DFT results

Compound  Space group  Case  Method  Remark  Result
Sr3CrS5  P63/mcm  -  r²SCAN  -  maximum local moment m_max 2.70 μB; magnetic polarization J 0.00 T; modulus of the electron spin polarization P(EF) 0.00 %; energy of the lowest non-ferromagnetic order relative to the ferromagnetic state -46 meV per magnetic atom
Nb2Ta6Ti  P-3m1  -  r²SCAN  -  theoretical density 13.59 g/cm³; decomposition energy ΔEd (compound minus competing phases) 24 meV atom⁻¹; cohesive energy 7.24 eV atom⁻¹; total DOS at the Fermi energy 1.26 per eV per atom
AlBrCa2O3  P4/nmm  -  HSE06, with r²SCAN's spin-orbit correction  -  theoretical bandgap of the photodiode absorber 5.68 eV
MgNi4O8  R-3m  temperature: 300  r²SCAN+U  without scattering by spins  largest principal value of the r2SCAN+U BTE lattice thermal conductivity tensor at 300 K 39.49 W/m-K; average κL at 300 K without isotope scattering (r2SCAN+U, phonon BTE) 32.59 W/m-K; lattice thermal conductivity along the a axis at 300 K from the Boltzmann transport equation with r2SCAN+U 39.49 W/m-K; κ_lat,b (300 K, BTE, r²SCAN+U) 39.49 W/m-K; κL along c at 300 K (r2SCAN+U, phonon BTE) 15.13 W/m-K